Computed values

The (110) surface of Ta5Mn4Rh (space group P4/mmm) (8.5 Å film) was studied in HSE12s (remark: doubtful: it includes the strain energy of another functional's geometry), where its γ_surf equals 3.27 J/m².
The (112̄0) surface of ordered Mg₀.₄Zn₀.₆S₀.₆Te₀.₄ (space group R3m) (8.2 Å slab) was studied in r2SCAN, where its γ_surf equals 0.37 J/m².
Within MS1, the (112̄0) surface of ordered Mg₀.₂₅Zn₀.₇₅S₀.₇₅Se₀.₂₅ (space group P3m1) (7.8 Å slab) (remark: doubtful: it includes the strain energy of another functional's geometry) is found to have a γ_surf of 0.42 J/m².
The (101̄0) surface of CrGe (chromium monogermanide) (space group P6/mmm) (18.6 Å slab) was studied in HSE06 (remark: doubtful: it includes the strain energy of another functional's geometry), where its γ_surf equals 1.86 J/m².